Computed values

Nb (Im-3m, No. 229), vacancy-mediated Sc diffusion, on the Nb sublattice, in a pair with one Nb vacancy
functional: DFT-r2SCAN
scandium Bader net charge in the minimum-energy state: 1.29 e
magnetic moment of the scandium atom in the minimum-energy configuration: 0 μB
relaxation volume Ω$_{rel}$ of the lowest-energy state: -4.2 Å^3
nearest scandium-niobium separation in the lowest-energy state: 2.89 Å

Ir(CH$_2$CHCH$_2$)* → Ir(CH$_2$CHCH)* + H* step on IrSi(011) with Si termination, axes b < a < c, and 2.5 Cl per nm² preadsorbed, 1.57 nm² of surface per periodic cell
functional: RPBE//rev-vdW-DF2
remark: this method puts whole depositions too far uphill
ΔE$_{rxn}$ (species adsorbed separately): 0.86 eV

5 ML film of WS$_2$ with layer sequence (AbA)(BcB)(CaC)(AbA)(BcB), anion positions in capital letters, lowest atomic plane first
functional: rev-vdW-DF2
remark: not checked against measurements; this method probably binds layers somewhat too strongly
interlayer binding energy per unit area per interface: 22.55 meV/Å²

shorted thin-film capacitor of wurtzite-structured Al$_{0.67}$Sc$_{0.33}$N(0001) with Ti-terminated TiN(111) as top and bottom electrodes, 8 cation planes thick, ordered alloy with zigzag chains of the rarer cation, rock-salt TiN strained to fit the film, abrupt single-domain model, with Sc in place of all the outermost cations at its top interface, polarized away from the top interface
functional: r²SCAN+rVV10
remark: the same calculation in HSE06 missed its lab check; the electrode is strained by up to 5.6%; carriers spilled into the film in r2SCAN+rVV10, so barriers and fields reflect a pinned band edge, not the interface
electron barrier Φ$_e$ at the interface with negative bound polarization charge: -0.64 eV
electron Schottky barrier height with polarization pointing toward the interface: 1.87 eV
hole injection barrier at the electrode from which the polarization points away: 4.19 eV
p-type SBH (polarization into the interface): 1.68 eV

gas-phase reaction HfCl4 + Si(NH2)(OSiH3)3 → Hf(NH2)Cl3 + SiCl(OSiH3)3, second reactant: a molecular model of an amino group on oxide; surface modeled: silicon oxynitride
functional: ωB97M-V//ωB97X-D3(BJ)
remark: not checked against measurements; the pair has a much lower bound form, so the molecule may stay on the site instead
Gibbs free energy change for the reaction at 100 °C and 1 bar: 31.0 kJ/mol
Gibbs free energy change for the reaction at 200 °C and 1 bar: 27.8 kJ/mol
Gibbs free energy change for the reaction at 300 °C and 1 bar: 24.6 kJ/mol
Gibbs free energy change for the reaction at 400 °C and 1 bar: 21.4 kJ/mol

m-HfO$_2$, Se$_\text{O}$ center, charge +3, spin 1/2, on the O site with 3 Hf at a mean 2.08 Å, about C1 symmetry, nucleus: Se with 2 O at 1.93 to 1.98 Å and 3 Hf at 2.55 to 2.83 Å, part of the defect and with the most spin
functional: DFT-HSE06
remark: this charge is never the stable one
spin density integrated over the atom's Voronoi cell: 0.469 electrons
spin-up minus spin-down s occupation in the atom's PAW sphere: 0.041 electrons
PAW-sphere p spin population of the atom: 0.297 electrons
atomic d spin population ρ$_d$ (PAW sphere): 0.012 electrons

AlN, Ge$_\text{Al}$-C$_\text{N}$ pair, charge +1, spin 1/2, about Cs symmetry, nucleus: N with 4 Al at 1.89 to 1.91 Å, 3.02 Å from the atom with the most spin, mean of 2 alike
functional: PBEsol on HSE06 geometries
¹⁴N isotropic hyperfine coupling constant: 3.29 MHz
¹⁴N anisotropic hyperfine constant b (A∥ = a + 2b): 3.25 MHz
¹⁴N nuclear quadrupole coupling constant: 0.35 MHz
spin density integrated over the atom's Voronoi cell: 0.062 electrons

Mn replacing Ru at the coincidence heterointerface of RuAl(110) and the Si-terminated (111) face of 3C-SiC, areal solute density 1/1.64 nm⁻², commensurate 13:20 surface cells, θ = 16.1°, ε(SiC) = 0.8%, -1.3%
functional: DFT-r2SCAN
remark: not checked against measurements; an idealized interface, with no sites tried inside the SiC
free-surface segregation energy from a substitutional site in bulk RuAl (negative if bound), solute on the RuAl fracture surface: -0.57 eV

surface step Al(C$_2$H$_5$)$_3$(ads) → Al(C$_2$H$_5$)$_2$(ads) + C$_2$H$_5$(ads) on Al/Sc-terminated Al$_3$Sc(111) with a preadsorbed I coverage of 5.2 nm⁻², 1.16 nm² of surface per periodic cell
functional: rev-vdW-DF2
remark: this method missed its lab check on clean surfaces' barriers; the saddle has no imaginary mode on a rigid slab; it binds differently on the clean surface
transition-state destabilization relative to the clean surface, both energies referenced to the gas (positive = less stable): 0.96 eV

rhombohedral LaAlO3 (R-3c), Hf on Al's site next to interstitial H, charge +1, C1 symmetry
functional: PBEsol at r²SCAN's lattice
remark: may depend on the cell's size and k-points
H-O bond distance at the defect site: 1.608 Å

bare GaSb(110), etch step CH3Cl(g) → CH3 (on 1 Sb) + Cl (on 1 Ga) (CH3Cl breaking its C-Cl bond), 1.58 nm² cell
functional: transition-state theory on RPBE//r²SCAN+rVV10
remark: not checked against measurements
log₁₀ of the barrier-crossing rate (s⁻¹ per free site) from the gas phase at 25 °C and 1 Torr: -12.0
log₁₀ of the barrier-crossing rate (s⁻¹ per free site) from the gas phase at 250 °C and 1 Torr: -5.9
log₁₀ of the barrier-crossing rate (s⁻¹ per free site) from the gas phase at 600 °C and 1 Torr: -2.5

Cu(P(CH3)3)Cp adsorbed on Al-terminated θ-CuAl2(001) precovered with 6.6 CH3 per nm², 1.83 nm² of surface per periodic cell
functional: rev-vdW-DF2
net QTAIM charge on the adsorbate: 0.03 e
work function shift upon adsorption: -0.21 eV
maximum harmonic vibrational wavenumber of the adsorbate: 3152 1/cm

CdF$_2$ (111), reaction Cd* + 2 F* + Si(CH3)3(OCH3)(g) → Cd vacancy + CdF(OCH3)(g) + SiF(CH3)3(g) at a top Cd atom (originally bonded to 7 F), simulation cell with a 1.50 nm² cross-section parallel to the surface
functional: rev-vdW-DF2//r²SCAN+rVV10
remark: r2SCAN+rVV10 missed its lab check on which materials etch
overall reaction energy per atom removed: 3.62 eV

La$_2$Si$_2$O$_7$ (amorphous), reaction La-O + HCl → La-Cl + H-O of one molecule with one La-O bond, one La–O bond (2.43 Å, chosen for a low saddle-point energy), La under attack 9-fold coordinated by O, leaving O shared by 1 Si and 2 La at 103° and 110° to the bond
functional: r²SCAN+rVV10
remark: a learned potential made the glass; the molecule falls apart with no barrier; the attacked bond doesn't fully break
computed cell bandgap at the Γ point after the reaction: 4.77 eV

rutile SnO$_2$ (P4$_2$/mnm, No. 136), Cu$_\text{Sn}$ center, orientation-averaged, defect charge -1, spin moment 2 μ$_B$, concentration 1·10²⁰ cm⁻³, neglecting scattering by free electrons and holes
functional: HSE06 (partly with r²SCAN force constants) + T-matrix and Boltzmann transport
remark: the same calculation in r2SCAN missed its lab check on dopants that give free carriers; the defect's scattering is probably a little low; leaves out scattering by the defect's spin or reorientation
lattice thermal conductivity κ$_L$ at 300 K including only the force-constant perturbation of the defect: 41.8 W m⁻¹ K⁻¹

surface-hydroxylated bixbyite-structured In$_2$O$_3$(111) bearing 3.4 bridge-bonded OH per nm², C atom (in C2H6InO3; bonded to 3 H and In) of the adsorbed product of the step O-InMe2* + O3 → O-InMe(CH2-OOOH)* (earlier: InMe3 binds at O-H and loses Me as CH4), adsorption density 0.56 nm⁻²
functional: PBEsol ΔSCF on r²SCAN+rVV10 geometries
remark: its lab check passed, but had no case like this; the product may have lower forms
C 1s BE (vs. E$_{vac}$ of the adsorbate-free surface, one-point calibration to experiment): 288.88 eV

CdTe (F-43m, No. 216), under uniaxial strain perpendicular to (110), in-plane lattice parameters fixed
functional: DFT-r2SCAN
small-strain constrained modulus: 63 GPa

Cl interstitial near the amorphous SiO$_2$/amorphous InGaZnO$_4$ interface, 0.1 Å from interface 2 in a-InGaZnO$_4$, bonded to 1 O for q = +1 and to 1 In + 1 Si for q = -1
functional: DFT-HSE06
remark: one site in one model; a metastable level; the glass itself may hold the carrier; this method missed its lab check
0/-1 trap level above the valence band edge of amorphous SiO$_2$: 2.14 eV
trap depth below the conduction band of amorphous SiO$_2$, 0/-1 transition: 5.33 eV

a-InGaZnO (In:Ga:Zn = 3:2:1), O atom (bonded to 2 Ga and 1 Zn; 3.91 Å from the defect) at interstitial H (charge -1; as H on metal; nearest metals Zn at 1.6 Å, In at 1.9 Å, In at 2.8 Å, Ga at 3.1 Å and In at 3.4 Å)
functional: HSE06 on r²SCAN geometries
remark: such values missed their lab check; a learned potential made the glass; usually not the lowest form at this charge; includes a lasting rearrangement of the glass; the sign means little, as η is near 1
¹⁷O quadrupolar coupling constant C_Q: 4.97 MHz

amorphous gallium-zinc oxide (1:5 Ga:Zn), Ga atom (neighbours O at 1.82, 1.87 and 1.89 Å; H at 1.61 Å; nearest metal Ga at 2.75 Å; 1.61 Å from the defect) at an O vacancy holding one H (charge +1; as H on metal; the missing O was bonded to 1 Ga and 3 Zn; nearest metals Ga at 1.8 Å, Zn at 2.1 Å, Zn at 2.6 Å, Zn at 2.8 Å and Ga at 3.2 Å)
functional: r²SCAN ΔSCF
remark: not checked against measurements; a learned potential made the glass; without the cell's charged background, about 0.2 eV higher per unit of positive charge
Ga 2p core-level shift (CLS) from the mean Ga binding energy in the pristine film: 0.68 eV

the reaction W(CH3)6* → W(CH3)5* + CH3* on Si-terminated tetragonal WSi2(112) precovered with 7.2 H per nm², 1.24 nm² cell
functional: harmonic transition-state theory on optB88-vdW//rev-vdW-DF2
remark: the same calculation in rev-vdW-DF2 missed its lab check on clean surfaces' barriers; any barrier to entering the layer is left out; may be too fast, as any rise to the separated fragments isn't counted
log10 of the reactive sticking coefficient at 300 °C, neglecting site blocking by the layer: -4.6

neutral Hf atom interacting with a neutral Tl atom in vacuum, lowest-lying electronic state obtained
functional: scalar-relativistic r²SCAN
HOMO eigenvalue at an interatomic distance of 0.45 Å: -3.28 eV
HOMO eigenvalue at an interatomic distance of 0.5 Å: -3.83 eV
HOMO eigenvalue at an interatomic distance of 0.6 Å: -4.01 eV
HOMO eigenvalue at an interatomic distance of 0.7 Å: -4.29 eV
HOMO eigenvalue at an interatomic distance of 0.8 Å: -4.21 eV
HOMO eigenvalue at an interatomic distance of 0.9 Å: -4.11 eV

reaction MoO(acac)2(OH)* + H* → MoO(acac)2* + H2O* on Mo(111), acac: acetylacetonate
functional: RPBE//rev-vdW-DF2
remark: this method puts whole depositions too far uphill; close to its periodic image, so may depend on the cell's size
ΔE$_{rxn}$ (species adsorbed separately): 0.68 eV

bare TiN(100), one impact of a neutral 15 eV Ar atom, incident along the normal, on a line that passes 1.08 Å from N at the top and 1.12 Å from Ti 0.2 Å below the top, slab at 0 K
functional: r²SCAN molecular dynamics
remark: one trajectory, not a mean
final E$_k$(remaining atoms) at t = 205 fs: 4.49 eV
change in potential energy ΔU at the end of the trajectory, t = 205 fs: 4.51 eV
energy lost to the surrounding solid (modeled as damping) by the end of the simulation at 205 fs: 1.96 eV